DFT results

Crystal, Space group, Theory, Valence-band-edge valley splitting calculated with HSE06 [meV], Difference between the minimum direct gap and the fundamental gap (HSE06+SOC) [eV]
SnBrF, Aem2, HSE06 with spin-orbit coupling, 82, 0.28